Calculated properties

With r²SCAN-D4//ωB97X-D3(BJ), we obtain for gaseous FeS (name: iron monosulfide) (remark: not checked against measurements) a vertical ionization energy of 8.06 eV and a vertical electron affinity of 1.65 eV.
Calculations on gaseous Fe(dmbd) (name: (2,3-dimethylbutadiene)iron) with ωB97M-V//ωB97X-D3(BJ) (remark: not checked against measurements; spin-contaminated) yield a vertical ionization energy of 6.36 eV and a vertical electron affinity of 0.50 eV.
With CCSD(T)//ωB97X-D3(BJ), we obtain for gaseous RuO2I (name: iododioxoruthenium) (remark: not checked against measurements) a vertical ionization energy of 9.66 eV and an adiabatic electron affinity of 3.41 eV.
With B2GP-PLYP-D3(BJ)//ωB97X-D3(BJ), we obtain for gaseous TiCp2 (name: bis(cyclopentadienyl)titanium) (remark: not checked against measurements) a vertical ionization energy of 5.78 eV and an adiabatic ionization energy of 5.68 eV.
Calculations on gaseous GaH2(OH2) (name: aquadihydridogallium) with ωB97M-V//ωB97X-D3(BJ) (remark: not checked against measurements) yield a vertical ionization energy of 7.05 eV, an adiabatic ionization energy of 5.75 eV, a vertical electron affinity of 0.15 eV, an adiabatic electron affinity (the anion is in loosely held pieces) of 1.33 eV and an anion vertical detachment energy (the anion is in loosely held pieces) of 2.13 eV.
With r²SCAN-D4//ωB97X-D3(BJ), we obtain for gaseous GaMe2Ph (name: dimethyl(phenyl)gallium) (remark: not checked against measurements; an electronic state is unsure) a vertical ionization energy of 8.70 eV.
With r²SCAN-D4//ωB97X-D3(BJ), we obtain for gaseous TaHF2 (name: difluorohydridotantalum) (remark: not checked against measurements; a ground state's spin is unsure) a vertical ionization energy of 8.46 eV, an adiabatic ionization energy of 8.10 eV, a vertical electron affinity of 0.73 eV and an adiabatic electron affinity of 0.75 eV.
With ωB97M-V//ωB97X-D3(BJ), we obtain for gaseous Nb(SH) (name: (sulfanyl)niobium) (remark: not checked against measurements) a vertical ionization energy of 6.93 eV, an adiabatic ionization energy of 6.91 eV and a vertical electron affinity of 0.89 eV.
With ωB97M-V//ωB97X-D3(BJ), we obtain for gaseous SnH3(NiPr2) (name: (diisopropylamido)trihydridotin) (remark: not checked against measurements) a vertical ionization energy of 7.59 eV and an adiabatic ionization energy of 7.13 eV.
Calculations on gaseous Rh(allyl)(CO)2 (name: (allyl)dicarbonylrhodium) with r²SCAN-D4//ωB97X-D3(BJ) (remark: not checked against measurements) yield a vertical ionization energy of 8.16 eV, an adiabatic ionization energy of 8.06 eV, an adiabatic electron affinity of 0.60 eV and an anion vertical detachment energy of 1.16 eV.
Calculations on gaseous CH2OH (name: hydroxymethyl radical) with ωB97M-V//ωB97X-D3(BJ) (remark: not checked against measurements) yield a vertical ionization energy of 8.01 eV.
With r²SCAN-D4//ωB97X-D3(BJ), we obtain for gaseous TiCl2(NMe2)2 (name: dichlorobis(dimethylamido)titanium) (remark: not checked against measurements) a vertical ionization energy of 8.31 eV, an adiabatic ionization energy of 7.56 eV, a vertical electron affinity of 0.46 eV, an adiabatic electron affinity of 1.13 eV and an anion vertical detachment energy of 1.46 eV.